DFT results

HSE06 predicts that magnesium methanide(111) (Fm-3m, #225) (thickness t = 9.4 Å) has a calculated min. direct gap of 1.239 eV.
r²SCAN predicts that a (110) film of VWFe2 (about 8 Å thick, with Ru for the outermost Fe) has a DOS near EF (about ±0.2 eV) of 0.727 states/eV per atom.
PBEsol predicts that LaMn2SiN (Cmcm) (remark: not the ground state) has a mean atomic volume of 14.0 Å³/atom.
rev-vdW-DF2 predicts that a two-dimensional crystal of In6TeS3Se2 (Cm, #8) (N = 2 layers) (remark: doubtful) has an ionization potential (IP) of 6.06 eV.
vdW-DF3-opt1 gives a substitutional Cd impurity at the Ga site in orthorhombic gallium sesquiselenide (1-in-18 replacement) a calculated largest energy gap near the Fermi level of 0.571 eV and a calculated energy of the lowest unoccupied state relative to the highest occupied state of 0.000 eV. Experiment gives undoped Ga2Se3 (phase not stated) a band gap of 1.9 eV.
LDA gives ordered Sr0.75Ca0.25O (Pm-3m, #221) a polycrystalline longitudinal sound velocity of 6.383 km/s, a transverse elastic wave velocity in the polycrystal of 3.723 km/s, a θD from elastic constants of 491.8 K and a direction-averaged hole mass mh (harmonic mean) of 0.820 m_e.
r²SCAN predicts that a substitutional Y impurity at the Sr site in ordered Sr0.5Ca0.5Bi3 (P4/mmm, #123) (1-in-4 replacement) (remark: doubtful) has a DOS near EF (about ±0.4 eV) of 0.532 states/eV per atom.
PBEsol gives a substitutional Ni impurity at the Ir site (next to 12 Ir) in Ir7Nb (Fm-3m, #225) (1-in-28 replacement) a DOS near EF (about ±0.4 eV) of 0.759 states/eV per atom.
r²SCAN gives ScTiIr (Pnma) a formation energy from the elements of -0.87 eV atom⁻¹.
r2SCAN+D3(BJ) predicts that orthorhombic VCaO3(100) (thickness t = 5.3 Å) has a calculated electronic band gap of 0.00 eV.
r2SCAN+rVV10 predicts that NiCo (R-3m, #166) has a net spin moment of 1.27 μB/atom. As measured, Co0.5Ni0.5 (alloy, fcc, Fm-3m) has a saturation moment per atom of 1.173 μB (298 K).
LDA predicts that Al3PtY3Si2(10-10) (P-62m, #189) (thickness t = 17.8 Å) (remark: doubtful: it includes the strain energy of another functional's geometry) has a surface energy per unit area of 1.42 J/m2.
HSE06 predicts that a substitutional Ni impurity at the Ir site in Ir3Y5 (P63/mcm, #193) (1-in-12 replacement) has a substitutional energy of 1.43 eV.
TASK gives Al3CuZr3Si2 (P-62m, #189) a DOS near EF (about ±0.2 eV) of 0.277 states/eV per atom.
rev-vdW-DF2 gives ZrHfCTe(11-20) (P-3m1, #164) (thickness t = 5.2 Å) a calculated electronic band gap of 0.00 eV.
WC gives a neutral vacancy on the Zn sublattice in ZnV2N (R-3m, #166) (calculated in a cell of 28 atoms) a DOS near EF (about ±0.4 eV) of 0.665 states/eV per atom.